DD-r2SCANH with spin-orbit coupling predicts that Sb<sub>3</sub>AsS<sub>6</sub> in Pmc2<sub>1</sub> has a difference between the lowest direct and fundamental band gaps (E<sub>dir</sub> − E<sub>g</sub>) in DD-r2SCANH of 0.00 eV. r²SCAN predicts that Gd<sub>3</sub>AlO<sub>6</sub> in Cmc2<sub>1</sub> has a ΔH<sub>f</sub> of -3.64 eV per atom.